First-principles data

- α-cristobalite SiO2(101) with single silanols (one OH per surface Si) at 4.9 per nm², reaction O-Cu(dmap)* + N2H4 → O-Cu(NHNH2)* + Hdmap (co-reactant's ligand exchange; following O-H* + Cu(dmap)2 → O-Cu(dmap)* + Hdmap; the grafted Cu is bonded to one O and one OH of the surface; dmap = 1-dimethylamino-2-propoxo), 1.63 nm² simulation cell: RPBE//r2SCAN+rVV10 (remark: r2SCAN+rVV10 missed its lab check on barriers; a lower path may exist; the reference surface relaxed to a lower form) energy barrier measured from the adsorbed state 0.74 eV, ETS relative to separated reactants 0.36 eV, reverse activation barrier measured from the adsorbed final state 0.38 eV, overall barrier height, largest energy difference between any state and a later, higher one, counting desorption 0.74 eV
- CdF2(111), reaction Cd* + 2 F* + Hacac(g) → Cd vacancy + CdF(acac)(g) + HF(g) at a top Cd atom (originally bonded to 7 F), 1.50 nm² cell: RPBE//r2SCAN+rVV10 (remark: r2SCAN+rVV10 missed its lab check on which materials etch) overall reaction energy per removed atom 2.28 eV
- amorphous In-Ga-Zn oxide (In:Ga:Zn = 2:1:3), O atom (bonded to 1 In, 1 Ga and 2 Zn at 1.86 to 2.18 Å), defect-free, quenched sample 7: r2SCAN with semicore states (remark: such values missed their lab check; a learned potential made the glass) nuclear quadrupole coupling constant C_Q of ¹⁷O 2.72 MHz
- reaction Ir(EtCp)(chd)* + O* → Ir(cyclo[C(CHCH3)CHCHCHCH])(chd)* + OH* on Ir(211) precovered with 7.7 O per nm², 1.82 nm² cell, chd: 1,3-cyclohexadiene: r2SCAN+rVV10//rev-vdW-DF2 (remark: the same calculation in rev-vdW-DF2 missed its lab check on clean surfaces' barriers; an adsorbate's ring lies on the surface, and has nearly left its metal) E_act vs. separately adsorbed reactants 1.95 eV
- bare Rh(111), ordered monolayer of the phosphonic acid C18H39O3P (R-PO(OH)2 → RPO3H* + ½ H2, R = octadecyl), 4.6 molecules per nm², 2 per cell: rev-vdW-DF2 (remark: this kind of calculation missed its lab check; such tilts were far too large) average chain tilt angle with respect to the surface normal 35.5 °
- loss of one Br atom from adsorbed BBr3 to the Mo(111) surface, leaving BBr2* and Br*: optB88-vdW//rev-vdW-DF2 (remark: not checked against measurements) energy change of the surface reaction, each species adsorbed on its own -0.73 eV
- amorphous In-Ga-Zn oxide (In:Ga:Zn = 1:4:1), O atom (bonded to 1 In, 2 Ga and 1 Zn; 3.32 Å from the defect) at an O vacancy holding one H (charge -1; as H on metal; the missing O was bonded to 1 In and 2 Ga; nearest metals In at 1.7 Å, Ga at 1.9 Å, Ga at 1.9 Å, Ga at 3.2 Å and Ga at 3.6 Å): r2SCAN (remark: such values missed their lab check; a learned potential made the glass; metals trap two of the electrons, and in HSE06 such forms are almost never as stable as charge +1) nuclear quadrupole coupling constant C_Q of ¹⁷O -3.25 MHz, quadrupolar asymmetry parameter ηQ 0.61
- zincite (ZnO), nearest-neighbor V_O–Li_Zn pair, charge 0, spin 1/2, about Cs symmetry, nucleus: O with 4 Zn at 1.94 to 1.99 Å, 1.94 Å from the atom with the most spin, mean of 2 alike, the higher in isotropic coupling's size of 2 such: HSE06 (remark: this charge is never the stable one) p-orbital spin population in the atom's PAW sphere 0.025 electrons
- amorphous In-Ga-Zn-O (In:Ga:Zn = 3:2:1), O atom (neighbours Ga at 1.80 Å (which has 4 O), In at 2.10 Å (5 O), In at 2.16 Å (6 O)), defect-free quenched configuration #6, spectral broadening 1 eV, measured ZnO peak used as the energy calibration standard: r2SCAN with half a core hole (remark: such values missed their lab check; a learned potential made the glass) rising-edge energy at 0.25 Mb in the O K-edge absorption spectrum 532.31 eV, centroid energy of the O K-edge absorption spectrum between 528 and 548 eV 538.63 eV, energy position of peak 1 of 2 in the O K-edge X-ray absorption near-edge structure 534.2 eV, O K-edge absorption peak energy (2nd of 2 peaks) 538.8 eV
- GaN(0001) with 75% of the surface Ga atoms terminated by OH and 25% by H2O, after adsorption of 5.7 HF/nm², in-plane supercell area: 1.05 nm2: r2SCAN+rVV10 (remark: a rebuilt layer, which a real surface needn't reach; the polar slab has an unscreened field; the starting surface has a lower form) average Bader atomic charge before the modification, for lifted surface N bonded to 3 of the added H -1.66 e, mean Bader charge on the modified surface, lifted N bonded to 3 added H -1.14 e, average length of the intact N–Ga back bonds before surface modification (lifted surface N bonded to 3 added H) 1.945 angstrom, mean interatomic distance r(N–Ga) in the modified structure for intact back bonds of outward-displaced surface N coordinated by 3 added H 2.048 angstrom
- an O vacancy with added S near the interface of amorphous Al2O3 on amorphous InGaZnO4, 5.1 Å into the amorphous Al2O3 from interface 1: HSE06 (remark: one site in one model; the passivant doesn't stay bonded at the defect; the defect moves or rebonds away from this site; this method missed its lab check) isotropic 33S hyperfine splitting constant of the atom bearing the most spin density, in the +5 charge state 58.9 MHz
- wurtzite AlN [P63mc], Hf on Al's site next to a vacancy of Al, charge +1, spin 3/2, about Cs symmetry, nucleus: Al with 4 N at 1.85 to 1.89 Å, 3.82 Å from the atom with the most spin, mean of 2 alike: HSE06 (remark: the ground state is unsure; the isotropic part lacks core polarization) ²⁷Al Fermi contact coupling A_iso -8.67 MHz, axial part b of the aluminum-27 hyperfine interaction (A∥ = A_iso + 2b) 0.49 MHz